Simulation summary

* cubic CoO3Sr, -2.4% biaxial strain in the (001) plane: PBE density 5.836 g/cm³, mean distance to the nearest neighbour 2.047 Å, shortest distance from Sr to its first shell of neighbours 2.644 Å, longest distance from Sr to its first shell of neighbours 2.723 Å, strain normal to the (001) plane 3.301 % [experimental value: unstrained CoO3Sr (perovskite, Pm-3m): density = 5.605 g/cm³ (from unit-cell volume)]
* Al3As4B in Cm, #8: PBE density 3.861 g/cm³, mean distance to the nearest neighbour 2.297 Å, lattice constant a 14.46 Å, lattice constant b 3.872 Å, lattice constant c 6.765 Å, β of the conventional cell 117.3 °
* antiperovskite Sr3SnO in Pm-3m, -1% uniaxial strain along [110]: PBE density 4.781 g/cm³, mean distance to the nearest neighbour 2.791 Å, shortest distance from Sr to its first shell of neighbours 2.578 Å, longest distance from Sr to its first shell of neighbours 2.598 Å, mean transverse strain 0.195 % [experimental value: unstrained Sr3SnO (perovskite type, Pm-3m): density = 4.78 g/cm³]
* Nb3Sb in Pm-3n, #223, -1% uniaxial strain along [110]: PBE density 9.046 g/cm³, mean distance to the nearest neighbour 2.712 Å, shortest distance from Sb to its first shell of neighbours 2.936 Å, longest distance from Sb to its first shell of neighbours 2.957 Å, mean transverse strain 0.310 % [experimental value: unstrained Nb3Sb (β-W, Pm-3n): density = 8.83 g/cm³]
* Ruddlesden-Popper O4Sr2Zr: PBEsol density 5.129 g/cm³, mean distance to the nearest neighbour 2.160 Å, lattice constant a 4.108 Å, lattice constant c 12.68 Å, mean distance from the Zr site to its 6 nearest neighbours 2.069 Å
* N2SnZn in R3m, #160: PBE+D3(BJ) density 6.413 g/cm³, mean distance to the nearest neighbour 2.048 Å, lattice constant a 3.399 Å, lattice constant c 16.47 Å, mean distance from the Sn site to its first shell of neighbours 2.027 Å
* MoP in Fm-3m: PBEsol density 7.144 g/cm³, mean distance to the nearest neighbour 2.452 Å, lattice constant a 4.905 Å, shortest distance from Mo to another atom 2.452 Å [experimental value: MoP (P-6m2): density = 7.34 g/cm³]
* CdMg3Se4 in Amm2, #38: PBEsol density 3.730 g/cm³, mean distance to the nearest neighbour 2.567 Å, lattice constant a 4.293 Å, lattice constant b 10.15 Å, lattice constant c 10.24 Å, mean distance from the Se site to its 4 nearest neighbours 2.590 Å
* MoS4W in Cc, #9: rev-vdW-DF2 density 6.317 g/cm³, mean distance to the nearest neighbour 2.411 Å, lattice constant a 12.84 Å, lattice constant b 6.345 Å, lattice constant c 5.495 Å, β of the conventional cell 106.6 °
* O6Pb2SnTi in Pmm2, #25: PBE density 7.553 g/cm³, mean distance to the nearest neighbour 2.042 Å, lattice constant a 3.875 Å, lattice constant b 7.747 Å, lattice constant c 4.959 Å, mean distance from the Sn site to its 5 nearest neighbours 2.048 Å
* BiI in Fm-3m: PBE+D3(BJ) density 7.624 g/cm³, mean distance to the nearest neighbour 3.320 Å, lattice constant a 6.639 Å, shortest distance from Bi to another atom 3.320 Å
* HgLu2O4 in I4/mmm, #139: PBEsol density 9.651 g/cm³, mean distance to the nearest neighbour 2.024 Å, lattice constant a 4.234 Å, lattice constant c 11.80 Å, mean distance from the Hg site to its 6 nearest neighbours 2.206 Å
* PbS2Sn in P4/mmm, #123: PBEsol density 6.549 g/cm³, mean distance to the nearest neighbour 2.913 Å [experimental value: PbS2Sn (teallite, Pnma): density = 6.4 g/cm³]
* tetragonal Al3Zr: r2SCAN density 4.156 g/cm³, mean distance to the nearest neighbour 2.828 Å, lattice constant a 3.998 Å, lattice constant c 17.21 Å, mean distance from the Zr site to its 12 nearest neighbours 2.902 Å [experimental value: density = 4.098 g/cm³ (X-ray density), a = 4.014, c = 17.32 Å (tetragonal)]
* BaCO3 in R32, #155: LDA density 4.054 g/cm³, mean distance to the nearest neighbour 1.556 Å, lattice constant a 5.299 Å, lattice constant c 9.970 Å, shortest distance from Ba to another atom 2.639 Å [experimental value: BaCO3 (witherite, Pnma): density = 4.314 g/cm³ (X-ray cell)]
* PdPtGeSi in Pmn21: PBE density 10.47 g/cm³, mean distance to the nearest neighbour 2.493 Å, lattice constant a 3.610 Å, lattice constant b 5.744 Å, lattice constant c 6.155 Å, mean distance from the Pt site to its 10 nearest neighbours 2.726 Å